## LiCa2Tl (Fm-3m)
DFT-r2SCAN results
V/N: 28 Å^3/atom

## BaMnO2 (P3121)
r²SCAN+U results
E_form: -2.5 eV atom⁻¹

## Ba3SrCuO5 (Cmcm)
DFT-r2SCAN results
net magnetization: 0.0 μB/atom

## caesium hexafluorogermanate (Fm-3m), start: r²SCAN
GW (G₀W₀@r²SCAN) results
theoretical band gap: 11.3 eV

## Ti7Fe9Si2 (R-3m)
DFT-r2SCAN results
largest atomic magnetic moment: 2.23 μ_B
magnetisation μ0M: 0.56 T
absolute value of the spin polarization at EF: 26 %

## Ac4C2Br5 (Immm)
r²SCAN+rVV10 results
density: 6.80 g/cc
cohesion energy: 5.08 eV atom⁻¹
density of states at the Fermi level: 0.175 per eV per atom

## Ta2IrB3 (Cmcm)
DFT-PBE results
E_form: -0.6 eV atom⁻¹

## Ca2HfO4 (P21/c)
r²SCAN+rVV10 results
density: 5.55 g/cc
energy relative to competing phases: 52 meV/atom
cohesion energy: 6.75 eV atom⁻¹